## BaAl2Si2O8 (space group P-3)
GGA-PBEsol results
lowest ω_opt(Γ) (< 0 if imaginary): 82.99 1/cm

## GaPSiS (space group P3m1)
PET-OMat-S+D3(BJ) (machine-learned potential) results
lowest ω_opt(Γ) (< 0 if imaginary): 80.28 1/cm

## Al7As2Sb5 (space group R3m)
MACE-MPA-0+D3(BJ) (machine-learned potential) results
lowest ω_opt(Γ) (< 0 if imaginary): 30.10 1/cm

## WZ GaAs
GGA-PBEsol results
lowest ω_opt(Γ) (< 0 if imaginary): 54.06 1/cm
direction-averaged lattice contribution to the thermal conductivity at 300 K: 31.95 W/(m K)
lattice thermal conductivity κ_⊥ (normal to c) at 300 K: 31.87 W/(m K)
c-axis κ_lat at 300 K: 32.09 W/(m K)
directionally averaged lattice thermal conductivity at 300 K without isotope scattering: 32.49 W/(m K)
expt.: GaAs (F-43m): thermal conductivity 46 W/(m K) (typical value), thermal conductivity 0.46 W/(cm K), or 46 W/(m K) (300 K); GaAs (zincblende, F-43m): thermal conductivity 0.45 W/(cm K) (300 K)

## CdAlGaSe3Te (space group P1), +3% biaxial strain in the (100) plane
r²SCAN results
lowest ω_opt(Γ) (< 0 if imaginary): 57.80 1/cm
relative permittivity ε_r (electronic contribution, averaged over directions): 6.368
n_avg (long-wavelength limit, mean over directions): 2.523

## Ni2GeO4 (space group Fd-3m), at 8 GPa
HSE results
lowest ω_opt(Γ) (< 0 if imaginary): 173.5 1/cm

## C1 Cd1 N2 (space group No. 166), +3.6% shear, axes [11-20] and [1-100]
r2SCAN+D3(BJ) results
lowest ω_opt(Γ) (< 0 if imaginary): 191.7 1/cm
relative permittivity ε_r (electronic contribution, averaged over directions): 4.154
n_avg (long-wavelength limit, mean over directions): 2.038

## Al1 N3 Zr4 (space group No. 221)
MACE-MPA-0 (machine-learned potential) results
lowest ω_opt(Γ) (< 0 if imaginary): 57.00 1/cm

## Ga2Al3O8 (space group C2/m), -1% biaxial strain in the (010) plane
SevenNet-0 (machine-learned potential) results
lowest ω_opt(Γ) (< 0 if imaginary): 142.8 1/cm

## Ca1 Cd1 K2 Sb2 (space group No. 115), uniaxial strain ε = -1.2% along [100]
PET-MAD-S 1.6 (machine-learned potential) results
lowest ω_opt(Γ) (< 0 if imaginary): 69.97 1/cm

## HgZn3S4 (space group P-43m)
r²SCAN results
lowest ω_opt(Γ) (< 0 if imaginary): 48.47 1/cm
direction-averaged lattice contribution to the thermal conductivity at 300 K: 4.248 W/(m K)

## orthorhombic CuGeO₃, biaxial ε_∥ = +0.5%, (001) plane
r2SCAN+D3(BJ) results
remark: not the ground state
lowest ω_opt(Γ) (< 0 if imaginary): 53.24 1/cm